Calculated properties

DFT (r2SCAN) run on IrCuZnAl in I-4m2, on the lattice of IrCuZnGa finished: density of states within about 0.2 eV of the Fermi energy = 0.284 states/eV per atom, average electron speed at the Fermi level = 7.697 10⁵ m/s
DFT (r2SCAN) run on W3Co in #223 finished: density of states within about 0.2 eV of the Fermi energy = 0.845 states/eV per atom, spin polarization near the Fermi level = -25.23 %, highest spin magnetic moment among all atomic sites = 1.653 μ_B
DFT (LDA) run on VCu2 in #71 finished: density of states within about 0.2 eV of the Fermi energy = 0.679 states/eV per atom, average electron speed at the Fermi level = 2.586 10⁵ m/s
DFT (r2SCAN) run on BaAuSn in #194 finished: density of states within about 0.2 eV of the Fermi energy = 0.988 states/eV per atom
DFT (r2SCAN) run on MAX-phase Hf2AlC, same cell size and shape as Hf2GaC finished: density of states within about 0.2 eV of the Fermi energy = 0.283 states/eV per atom
DFT (PBEsol) run on ZrCoPtZn in #216, same cell size and shape as ZrCoNiZn finished: density of states within about 0.2 eV of the Fermi energy = 0.542 states/eV per atom, average electron speed at the Fermi level = 3.705 10⁵ m/s, spin polarization near the Fermi level = 9.03 %, highest spin magnetic moment among all atomic sites = 0.720 μ_B
mBEEF run on Hf2Mn3Ga in #166, +1% biaxial strain in (0001), no Poisson relaxation finished: density of states within about 0.2 eV of the Fermi energy = 0.844 states/eV per atom, strain energy per atom = 3.051 meV atom⁻¹, average in-plane stress (σ_xx + σ_yy)/2 (tensile > 0) = 4.651 GPa
LDA (VWN) run on TaRh in #62 finished: density of states within about 0.2 eV of the Fermi energy = 0.567 states/eV per atom
AM05 run on Mo2Co3Ni in #187 finished: density of states within about 0.2 eV of the Fermi energy = 1.354 states/eV per atom, spin polarization near the Fermi level = -25.73 %, highest spin magnetic moment among all atomic sites = 1.182 μ_B
hybrid DFT (HSE06) run on Ca2Pd3Cu in R-3m, on the lattice of Ca2Pd3Ag finished: density of states within about 0.2 eV of the Fermi energy = 0.308 states/eV per atom
DFT (r2SCAN) run on MgYPdCu in F-43m finished: density of states within about 0.2 eV of the Fermi energy = 0.610 states/eV per atom, average electron speed at the Fermi level = 6.151 10⁵ m/s, orientationally averaged unscreened plasma frequency = 6.166 eV, product of resistivity and electron mean free path, averaged over directions = 9.062 10⁻¹⁶ Ω m²
r2SCAN+rVV10 run on RhCu in P4/mmm finished: density of states within about 0.2 eV of the Fermi energy = 1.001 states/eV per atom, average electron speed at the Fermi level = 3.924 10⁵ m/s, spin polarization near the Fermi level = -48.41 %, highest spin magnetic moment among all atomic sites = 0.865 μ_B
BEEF-vdW run on MgSc2CSn in #123 finished: density of states within about 0.2 eV of the Fermi energy = 0.150 states/eV per atom
DFT (r2SCAN) run on Ca3Ag2 in #164 finished: density of states within about 0.2 eV of the Fermi energy = 0.844 states/eV per atom, orientationally averaged unscreened plasma frequency = 3.914 eV, free-carrier plasma energy in the ab plane = 3.804 eV, ω_p ∥ c = 4.124 eV, product of resistivity and electron mean free path, averaged over directions = 16.52 10⁻¹⁶ Ω m², product of resistivity and electron mean free path in the ab plane = 16.88 10⁻¹⁶ Ω m²
WC run on Hf3CB2 in #139 finished: density of states within about 0.2 eV of the Fermi energy = 0.420 states/eV per atom
hybrid DFT (HSE06) run on CaMgGe in #194 finished: density of states within about 0.2 eV of the Fermi energy = 0.081 states/eV per atom, Voigt–Reuss–Hill shear modulus = 35.60 GPa, Young's modulus E in the Hill approximation = 83.90 GPa, elastic stiffness constant C11 = 116.1 GPa, elastic stiffness constant C12 = 37.09 GPa, elastic stiffness constant C13 = 23.10 GPa
PBEsol+D3 run on InGa2AsSb2 in P3m1, -1.5% biaxial strain in the (10-10) plane finished: density of states within about 0.2 eV of the Fermi energy = 0.062 states/eV per atom
DFT (r2SCAN) run on ScPdAg in Cmcm finished: density of states within about 0.2 eV of the Fermi energy = 0.465 states/eV per atom
DFT (LDA) run on ZnLaPtAu in R3m, on the lattice of MgLaPtAu finished: density of states within about 0.2 eV of the Fermi energy = 0.468 states/eV per atom, average electron speed at the Fermi level = 5.933 10⁵ m/s
DFT (LDA) run on Hf4AlSiC2 in #187 finished: density of states within about 0.2 eV of the Fermi energy = 0.379 states/eV per atom
hybrid DFT (HSE06) run on Co2N in #58, +2.4% isotropic strain within the (001) plane finished: density of states within about 0.2 eV of the Fermi energy = 0.413 states/eV per atom, strain energy per atom = 12.78 meV atom⁻¹, average in-plane stress (σ_xx + σ_yy)/2 (tensile > 0) = 9.463 GPa
SCAN+rVV10 run on WHfO4 in #44 finished: density of states within about 0.2 eV of the Fermi energy = 0.443 states/eV per atom
DFT (r2SCAN) run on NiPt2 in #139 finished: density of states within about 0.2 eV of the Fermi energy = 0.781 states/eV per atom, average electron speed at the Fermi level = 5.228 10⁵ m/s, spin polarization near the Fermi level = -51.84 %, highest spin magnetic moment among all atomic sites = 1.074 μ_B
LAK run on MoN in #194 finished: density of states within about 0.2 eV of the Fermi energy = 0.345 states/eV per atom